monoclinic HfO₂ in P2₁/c, C_{O}–Si_{Hf} complex, 4-coordinate O site, mean O–Hf bond length 2.20 Å, spin-only moments 0 μB (charge +2) and 1 μB (charge +1), charge +2 in a higher-lying local minimum by HISS (remark: it has rearranged away from the named sites; one charge is never the lowest (negative U); such barriers missed their lab check, and real ones can be far lower) -> classical barrier for electron capture at charge state +2 (configuration-coordinate diagram) 1.20 eV, Marcus barrier height for electron trapping at the defect with charge +2 1.00 eV
beta-Si₃N₄, C_{Si}–C_{Si} complex, total spin moment of 0 μB in the -2 charge state and 1 μB in the -3 charge state, with a metastable structure in the -2 charge state by r²SCAN (remark: it has rearranged away from the named sites; one charge is never the lowest (negative U); the carrier changes its orbital on the way; one vibration describes it poorly; from an extrapolated curve; such barriers missed their lab check, and real ones can be far lower) -> classical barrier for electron capture at charge state -2 (configuration-coordinate diagram) 0.10 eV
corundum (Al₂O₃), Si_{Al}–Hᵢ complex, total spin moment of 1 μB in the +1 charge state and 0 μB in the 0 charge state, with a metastable structure in the 0 charge state by r²SCAN (remark: one charge is never the lowest (negative U); such barriers missed their lab check, and real ones can be far lower) -> classical barrier for electron capture at charge state +1 (configuration-coordinate diagram) 0.17 eV, Marcus barrier height for electron trapping at the defect with charge +1 0.12 eV, Marcus hole-capture barrier, q = 0 0.21 eV